W2Rh3Zn in P4/mmm / PBEsol / C33 356.2 GPa / C44 168.6 GPa / Poisson's ratio from the Hill-averaged bulk and shear moduli 0.282 / polycrystalline longitudinal elastic wave velocity vl 5.535 km/s / transverse elastic wave velocity in the polycrystal 3.050 km/s / θD from elastic constants 419.4 K
Pt4Cu in I4/m / PBEsol / C33 319.8 GPa / C44 99.19 GPa / Poisson's ratio from the Hill-averaged bulk and shear moduli 0.376 / polycrystalline longitudinal elastic wave velocity vl 4.295 km/s / transverse elastic wave velocity in the polycrystal 1.915 km/s / θD from elastic constants 264.5 K
infinite-layer BaCuO₂ / r2SCAN / C33 178.3 GPa / C44 54.46 GPa / Poisson's ratio from the Hill-averaged bulk and shear moduli 0.267 / polycrystalline longitudinal elastic wave velocity vl 5.496 km/s / transverse elastic wave velocity in the polycrystal 3.099 km/s / θD from elastic constants 415.5 K
trigonal Pb₃P₂Se₆ in #147 / PBEsol / C33 60.47 GPa / C44 16.84 GPa / Γ-point frequency of the computational cell's topmost phonon branch 366.2 cm^-1 / Poisson's ratio from the Hill-averaged bulk and shear moduli 0.367 / polycrystalline longitudinal elastic wave velocity vl 2.859 km/s / transverse elastic wave velocity in the polycrystal 1.309 km/s
tetragonal W₂Pd in #129 / r2SCAN / C33 369.8 GPa / C44 21.56 GPa / Poisson's ratio from the Hill-averaged bulk and shear moduli 0.420 / polycrystalline longitudinal elastic wave velocity vl 4.487 km/s / transverse elastic wave velocity in the polycrystal 1.664 km/s / θD from elastic constants 225.5 K
tetragonal PdZrSb₂ in #129 / PBEsol / C33 146.0 GPa / C44 51.22 GPa / Poisson's ratio from the Hill-averaged bulk and shear moduli 0.331 / polycrystalline longitudinal elastic wave velocity vl 4.349 km/s / transverse elastic wave velocity in the polycrystal 2.186 km/s / θD from elastic constants 266.3 K
hexagonal ZrNiCuAl in #187 / PBEsol / C33 255.8 GPa / C44 59.25 GPa / Poisson's ratio from the Hill-averaged bulk and shear moduli 0.299 / polycrystalline longitudinal elastic wave velocity vl 5.987 km/s / transverse elastic wave velocity in the polycrystal 3.205 km/s / θD from elastic constants 435.7 K
Zr6CO2 in P-31m / HSE06 / C33 299.1 GPa / C44 48.78 GPa / Poisson's ratio from the Hill-averaged bulk and shear moduli 0.324 / polycrystalline longitudinal elastic wave velocity vl 6.214 km/s / transverse elastic wave velocity in the polycrystal 3.168 km/s / θD from elastic constants 418.8 K
tetragonal Sc₃Ru₂Ni in #123 / PBEsol / C33 247.3 GPa / C44 51.57 GPa / Poisson's ratio from the Hill-averaged bulk and shear moduli 0.304 / polycrystalline longitudinal elastic wave velocity vl 5.710 km/s / transverse elastic wave velocity in the polycrystal 3.032 km/s / θD from elastic constants 403.2 K
tetragonal LaRhPdSbAs in #129 / PBEsol / C33 190.3 GPa / C44 37.36 GPa / Poisson's ratio from the Hill-averaged bulk and shear moduli 0.354 / polycrystalline longitudinal elastic wave velocity vl 4.505 km/s / transverse elastic wave velocity in the polycrystal 2.143 km/s / θD from elastic constants 263.8 K
Ir2ZnAl in P4/mmm / r2SCAN / C33 370.3 GPa / C44 138.2 GPa / Poisson's ratio from the Hill-averaged bulk and shear moduli 0.282 / polycrystalline longitudinal elastic wave velocity vl 5.251 km/s / transverse elastic wave velocity in the polycrystal 2.895 km/s / θD from elastic constants 404.0 K
CsNiC2N2Br in I4/mmm / PBEsol / C33 33.51 GPa / C44 5.16 GPa / largest atomic spin magnetic moment 1.403 μ_B / Poisson's ratio from the Hill-averaged bulk and shear moduli 0.316
tetragonal La₃Fe₂N₃P₂ in #139 / PBEsol / C33 343.2 GPa / C44 83.13 GPa / Poisson's ratio from the Hill-averaged bulk and shear moduli 0.263 / polycrystalline longitudinal elastic wave velocity vl 6.491 km/s / transverse elastic wave velocity in the polycrystal 3.681 km/s / θD from elastic constants 494.7 K
Mo2Mn3Co in R-3m / HSE06 / C33 477.1 GPa / C44 90.61 GPa / Poisson's ratio from the Hill-averaged bulk and shear moduli 0.340 / polycrystalline longitudinal elastic wave velocity vl 6.899 km/s / transverse elastic wave velocity in the polycrystal 3.397 km/s / θD from elastic constants 499.0 K
rhombohedral Ti₈C₄NO₃ in #166 / PBEsol / C33 450.4 GPa / C44 177.4 GPa / Poisson's ratio from the Hill-averaged bulk and shear moduli 0.230
trigonal ZnIr₂Sn₂ in #164 / PBEsol / C33 273.2 GPa / C44 64.30 GPa / Poisson's ratio from the Hill-averaged bulk and shear moduli 0.343 / polycrystalline longitudinal elastic wave velocity vl 4.277 km/s / transverse elastic wave velocity in the polycrystal 2.094 km/s / θD from elastic constants 267.6 K
hexagonal Sr₆ZnBi₂ in #189 / PBEsol / C33 37.39 GPa / C44 19.91 GPa / Poisson's ratio from the Hill-averaged bulk and shear moduli 0.247 / polycrystalline longitudinal elastic wave velocity vl 3.036 km/s / transverse elastic wave velocity in the polycrystal 1.758 km/s / θD from elastic constants 174.0 K
tetragonal Ti₆MoCu in #139 / PBEsol / C33 171.3 GPa / C44 64.20 GPa / Poisson's ratio from the Hill-averaged bulk and shear moduli 0.331 / polycrystalline longitudinal elastic wave velocity vl 5.853 km/s / transverse elastic wave velocity in the polycrystal 2.944 km/s / θD from elastic constants 393.6 K
rhombohedral Ni₂CuAl₂ in #160 / PBEsol / C33 326.7 GPa / C44 61.77 GPa / Poisson's ratio from the Hill-averaged bulk and shear moduli 0.328 / polycrystalline longitudinal elastic wave velocity vl 6.021 km/s / transverse elastic wave velocity in the polycrystal 3.047 km/s / θD from elastic constants 443.1 K
tetragonal Sr₂Rh₃AgSb₄ in #115 / HSE06 / C33 133.5 GPa / C44 22.67 GPa / Poisson's ratio from the Hill-averaged bulk and shear moduli 0.367
Ru6Pt in R-3m / PBEsol / C33 643.3 GPa / C44 165.1 GPa / Poisson's ratio from the Hill-averaged bulk and shear moduli 0.259 / polycrystalline longitudinal elastic wave velocity vl 6.481 km/s / transverse elastic wave velocity in the polycrystal 3.698 km/s / θD from elastic constants 512.5 K
tetragonal K₂MgGeSe₄ in #121 / PBEsol / C33 73.33 GPa / C44 10.64 GPa / Poisson's ratio from the Hill-averaged bulk and shear moduli 0.265 / polycrystalline longitudinal elastic wave velocity vl 3.316 km/s / transverse elastic wave velocity in the polycrystal 1.875 km/s / θD from elastic constants 209.2 K
tetragonal La₂Au₄CuGa₃ in #115 / HISS / C33 128.4 GPa / C44 30.85 GPa / Poisson's ratio from the Hill-averaged bulk and shear moduli 0.387
rhombohedral Ca₂Pt₃Cu in #166 / HSE06 / C33 199.3 GPa / C44 39.28 GPa / Poisson's ratio from the Hill-averaged bulk and shear moduli 0.314 / polycrystalline longitudinal elastic wave velocity vl 4.122 km/s / transverse elastic wave velocity in the polycrystal 2.146 km/s / θD from elastic constants 271.6 K